When Ge2Si2TiZr in C2 (biaxially strained by +2% in the (001) plane) is calculated with DFT-r2SCAN, the maximum distance from Si to its first-shell neighbors is 3.404 angstrom and the strain perpendicular to the (001) plane is -0.761 %.

We ran DFT-PBEsol on Ge3Ni3PtSi in Pm (biaxially strained by -1% in the (001) plane) and found that its maximum distance from Si to its first-shell neighbors is 2.422 angstrom and its strain perpendicular to the (001) plane is 1.100 %.

We ran DFT-r2SCAN on IrSi4Ti3 in Pm (under uniaxial strain of -2.25% in the [100] direction) and found that its maximum distance from Si to its first-shell neighbors is 2.699 angstrom and its average strain perpendicular to the loading direction is 0.748 %.

We ran DFT-PBE on B27 titanium monosilicide (biaxially strained by -2.25% in the (001) plane) and found that its maximum distance from Si to its first-shell neighbors is 2.749 angstrom and its strain perpendicular to the (001) plane is 1.174 %.

We ran DFT-PBEsol on GePd2Si in Pmn21 (biaxially strained by +1% in the (100) plane) and found that its maximum distance from Si to its first-shell neighbors is 2.857 angstrom and its strain perpendicular to the (100) plane is -1.763 %.

When Ru5Si3 in Pbam is calculated with DFT (LDA), the maximum distance from Si to its first-shell neighbors is 3.059 angstrom.

We ran DFT-PBE on HfSi6Ta2 in C222 (biaxially strained by +0.8% in the (010) plane) and found that its maximum distance from Si to its first-shell neighbors is 3.397 angstrom and its strain perpendicular to the (010) plane is -0.280 %.

We ran DFT-r2SCAN on GeSi5W3 in Fmm2 (at 4 gigapascals) and found that its maximum distance from Si to its first-shell neighbors is 2.650 angstrom and its volumetric change is -1.699 %.